DFT results

r2SCAN+rVV10 predicts that Sr3Pd in Cmcm (remark: metallic, and in good metals electrons carry most of the heat) has a Pugh's ductility index (B/G) of 1.86, a longitudinal elastic wave velocity (v<sub>l</sub>) of 2.93 km/s, a shear-wave speed c<sub>s</sub> of 1.64 km/s, a mean sound speed of 1.82 km/s, a Debye temperature of 160 K and a minimum lattice contribution to the thermal conductivity of 0.30 W/(m·K).